Simulation summary

According to r2SCAN meta-GGA, hexagonal Pt3B [No. 182] has an interband ε2 (3 eV) of 9.7 and an interband ε2 (5 eV) of 9.4.
According to r2SCAN meta-GGA, rhombohedral Y3MgAu4 [No. 166] has an interband ε2 (3 eV) of 6.9 and an interband ε2 (5 eV) of 5.5.
At the r2SCAN meta-GGA level, tetragonal CaCr4C4 [No. 87] shows an interband ε2 (3 eV) of 12 and an interband ε2 (5 eV) of 10.
According to r2SCAN meta-GGA, hexagonal Ca3CuAl3Ge2 [No. 189] has an interband ε2 (0.5 eV) of 7.9, an interband ε2 (0.75 eV) of 11, an interband ε2 (1 eV) of 32, an interband ε2 (1.25 eV) of 38, an interband ε2 (1.5 eV) of 29 and an interband ε2 (2 eV) of 28.
According to r2SCAN meta-GGA, monoclinic La4CO2S [No. 10] has an interband ε2 (0.5 eV) of 15, an interband ε2 (0.75 eV) of 5.5, an interband ε2 (1 eV) of 4.5, an interband ε2 (1.25 eV) of 4.2, an interband ε2 (1.5 eV) of 4.8 and an interband ε2 (2 eV) of 3.8.
According to r2SCAN+rVV10, SrPdSnSb [Cmcm] has an interband ε2 (3 eV) of 8.3 and an interband ε2 (5 eV) of 6.4.
At the r2SCAN+rVV10 level, monoclinic Cs2AuZnO [No. 11] shows an interband ε2 (3 eV) of 4.8 and an interband ε2 (5 eV) of 3.3.
According to r2SCAN meta-GGA, cubic ScHfNiRh [No. 216] has an interband ε2 (3 eV) of 9.4 and an interband ε2 (5 eV) of 9.2.